Computed values

1. amorphous HfO2 with 6.7 OH/nm², reaction O-H* + InMe3 → O-InMe2* + CH4 (InMe3 = trimethylindium) at a full inhibitor layer of butanethiol (bound by BuSH + OH* → C4H9S* + H2O; 3.3 per nm²), 1.19 nm² supercell, gas pressure 10 Pa: transition-state theory on rev-vdW-DF2//r2SCAN+rVV10 (remark: not checked against measurements; one patch of a glass that a learned potential made; with estimated vibrations) Arrhenius activation energy of the reaction from the adsorbed state (250 °C) 0.63 eV, log10 of the rate constant of the reaction from the adsorbed state in s⁻¹ (250 °C) 7.1, log10 of the reverse rate constant in s⁻¹ (250 °C) -6.0, Arrhenius activation energy of desorption of the gaseous product (250 °C) 0.03 eV, log10 of the rate constant of desorption of the gaseous product in s⁻¹ (250 °C) 12.6, log10 of the reaction probability per collision (250 °C) -4.6